DFT results

When gaseous MoMeCl5 (name: pentachloro(methyl)molybdenum) is calculated with binary-encounter-Bethe (BEB) theory on Hartree-Fock orbitals with an ωB97M-V threshold (remark: not checked against measurements; Hartree-Fock's electronic state may differ from DFT's), the maximum total electron-impact ionization cross section is 21.7 Å² and the electron energy at which the ionization cross section peaks is 73 eV.

When gaseous Sn(SiH3)2 (name: bis(silyl)tin) is calculated with binary-encounter-Bethe (BEB) theory on Hartree-Fock orbitals with an ωB97M-V threshold (remark: not checked against measurements), the maximum total electron-impact ionization cross section is 14.1 Å² and the electron energy at which the ionization cross section peaks is 52 eV.

We ran binary-encounter-Bethe (BEB) theory on Hartree-Fock orbitals with an ωB97M-V threshold on gaseous Se(iPr)Cl (name: chloro(isopropyl)selenium) (remark: not checked against measurements) and found that its maximum total electron-impact ionization cross section is 15.1 Å² and its electron energy at which the ionization cross section peaks is 70 eV.

We ran binary-encounter-Bethe (BEB) theory on Hartree-Fock orbitals with an ωB97M-V threshold on gaseous HfBr2 (name: hafnium dibromide) (remark: not checked against measurements; Hartree-Fock's electronic state may differ from DFT's; spin-contaminated) and found that its maximum total electron-impact ionization cross section is 12.8 Å² and its electron energy at which the ionization cross section peaks is 59 eV.

When gaseous Ge(dmamp) (name: (1-dimethylamino-2-methyl-2-propoxo)germanium) is calculated with binary-encounter-Bethe (BEB) theory on Hartree-Fock orbitals with an ωB97M-V threshold (remark: not checked against measurements), the maximum total electron-impact ionization cross section is 22.7 Å² and the electron energy at which the ionization cross section peaks is 73 eV.

We ran binary-encounter-Bethe (BEB) theory on Hartree-Fock orbitals with an ωB97M-V threshold on gaseous Al(vinyl)Cl2 (name: dichloro(vinyl)aluminium) (remark: not checked against measurements) and found that its maximum total electron-impact ionization cross section is 13.2 Å² and its electron energy at which the ionization cross section peaks is 70 eV.

When gaseous ZnMe2(NH3) (name: amminedimethylzinc) is calculated with binary-encounter-Bethe (BEB) theory on Hartree-Fock orbitals with an ωB97M-V threshold (remark: not checked against measurements), the maximum total electron-impact ionization cross section is 12.4 Å² and the electron energy at which the ionization cross section peaks is 76 eV.

We ran binary-encounter-Bethe (BEB) theory on Hartree-Fock orbitals with an ωB97M-V threshold on gaseous Zn(vinyl)2 (name: divinylzinc) (remark: not checked against measurements) and found that its maximum total electron-impact ionization cross section is 12.6 Å² and its electron energy at which the ionization cross section peaks is 74 eV.

We ran binary-encounter-Bethe (BEB) theory on Hartree-Fock orbitals with an ωB97M-V threshold on gaseous MoOBr4 (name: tetrabromooxomolybdenum) (remark: not checked against measurements; Hartree-Fock's electronic state may differ from DFT's) and found that its maximum total electron-impact ionization cross section is 19.6 Å² and its electron energy at which the ionization cross section peaks is 68 eV.

When gaseous CaI (name: calcium monoiodide) is calculated with binary-encounter-Bethe (BEB) theory on Hartree-Fock orbitals with an ωB97M-V threshold (remark: not checked against measurements), the maximum total electron-impact ionization cross section is 11.2 Å² and the electron energy at which the ionization cross section peaks is 40 eV.

When gaseous SbCl3(PH3) (name: trichloro(phosphine)antimony) is calculated with binary-encounter-Bethe (BEB) theory on Hartree-Fock orbitals with an ωB97M-V threshold (remark: not checked against measurements), the maximum total electron-impact ionization cross section is 17.9 Å² and the electron energy at which the ionization cross section peaks is 66 eV.

We ran binary-encounter-Bethe (BEB) theory on Hartree-Fock orbitals with an ωB97M-V threshold on gaseous Ga(tBu)2 (name: bis(tert-butyl)gallium) (remark: not checked against measurements) and found that its maximum total electron-impact ionization cross section is 24.9 Å² and its electron energy at which the ionization cross section peaks is 73 eV.

When gaseous SeH(CF3) (name: hydrido(trifluoromethyl)selenium) is calculated with binary-encounter-Bethe (BEB) theory on Hartree-Fock orbitals with an ωB97M-V threshold (remark: not checked against measurements), the maximum total electron-impact ionization cross section is 7.92 Å² and the electron energy at which the ionization cross section peaks is 94 eV.

We ran binary-encounter-Bethe (BEB) theory on Hartree-Fock orbitals with an ωB97M-V threshold on gaseous Pt(CO)3(PH3) (name: tricarbonyl(phosphine)platinum) (remark: not checked against measurements; Hartree-Fock's electronic state may differ from DFT's) and found that its maximum total electron-impact ionization cross section is 17.5 Å² and its electron energy at which the ionization cross section peaks is 84 eV.

We ran binary-encounter-Bethe (BEB) theory on Hartree-Fock orbitals with an ωB97M-V threshold on gaseous ZnPh (name: phenylzinc) (remark: not checked against measurements) and found that its maximum total electron-impact ionization cross section is 15.6 Å² and its electron energy at which the ionization cross section peaks is 72 eV.

We ran binary-encounter-Bethe (BEB) theory on Hartree-Fock orbitals with an ωB97M-V threshold on gaseous IrF(CO)3 (name: tricarbonylfluoroiridium) (remark: not checked against measurements; Hartree-Fock's electronic state may differ from DFT's) and found that its maximum total electron-impact ionization cross section is 13.5 Å² and its electron energy at which the ionization cross section peaks is 96 eV.

We ran binary-encounter-Bethe (BEB) theory on Hartree-Fock orbitals with an ωB97M-V threshold on gaseous Ir(SiH3)(CO) (name: carbonyl(silyl)iridium) (remark: not checked against measurements; Hartree-Fock's electronic state may differ from DFT's) and found that its maximum total electron-impact ionization cross section is 13.6 Å² and its electron energy at which the ionization cross section peaks is 71 eV.

We ran binary-encounter-Bethe (BEB) theory on Hartree-Fock orbitals with an ωB97M-V threshold on gaseous Ir(PMe3) (name: (trimethylphosphine)iridium) (remark: not checked against measurements; Hartree-Fock's electronic state may differ from DFT's) and found that its maximum total electron-impact ionization cross section is 19.5 Å² and its electron energy at which the ionization cross section peaks is 68 eV.

We ran binary-encounter-Bethe (BEB) theory on Hartree-Fock orbitals with an ωB97M-V threshold on gaseous InF(OH)2 (name: fluorodihydroxoindium) (remark: not checked against measurements) and found that its maximum total electron-impact ionization cross section is 7.95 Å² and its electron energy at which the ionization cross section peaks is 106 eV.

We ran binary-encounter-Bethe (BEB) theory on Hartree-Fock orbitals with an ωB97M-V threshold on gaseous Y(EtCp)3 (name: tris(ethylcyclopentadienyl)yttrium) (remark: not checked against measurements; Hartree-Fock's electronic state may differ from DFT's) and found that its maximum total electron-impact ionization cross section is 52.0 Å² and its electron energy at which the ionization cross section peaks is 74 eV.

When gaseous Al(iBu) (name: isobutylaluminium) is calculated with binary-encounter-Bethe (BEB) theory on Hartree-Fock orbitals with an ωB97M-V threshold (remark: not checked against measurements), the maximum total electron-impact ionization cross section is 14.7 Å² and the electron energy at which the ionization cross section peaks is 64 eV.

We ran binary-encounter-Bethe (BEB) theory on Hartree-Fock orbitals with an ωB97M-V threshold on gaseous RuI2(CO) (name: carbonyldiiodoruthenium) (remark: not checked against measurements; Hartree-Fock's electronic state may differ from DFT's) and found that its maximum total electron-impact ionization cross section is 16.7 Å² and its electron energy at which the ionization cross section peaks is 64 eV.

When gaseous NbI3 (name: niobium triiodide) is calculated with binary-encounter-Bethe (BEB) theory on Hartree-Fock orbitals with an ωB97M-V threshold (remark: not checked against measurements; its ionization threshold is unsure; Hartree-Fock's electronic state may differ from DFT's), the maximum total electron-impact ionization cross section is 19.5 Å² and the electron energy at which the ionization cross section peaks is 56 eV.

We ran binary-encounter-Bethe (BEB) theory on Hartree-Fock orbitals with an ωB97M-V threshold on gaseous Zn(OEt) (name: ethoxozinc) (remark: not checked against measurements) and found that its maximum total electron-impact ionization cross section is 9.80 Å² and its electron energy at which the ionization cross section peaks is 82 eV.